DFT results

| Formula | System | Functional | Remark | Minimum N–C bond length [angstrom] | max. N-C bond distance [angstrom] | N–Hf bond length [angstrom] | N–Zr bond length to the surface [angstrom] | Vertical distance above the highest heavy atom of the adsorbate-free surface [angstrom] |
|---|---|---|---|---|---|---|---|---|
| hydroxylated monoclinic ZrO2(-111), with 4.5 bridging OH per nm² | N atom (bonded to 2 C and Hf, and to Zr of the surface; one of 2 alike) of intact adsorbed Hf(NEtMe)4, coverage 0.75 per nm² | r2SCAN+rVV10 | at best metastable, as a reacted form is lower; a bond of the surface opens | 1.48 | 1.49 | 2.36 | 2.41 | 1.3 |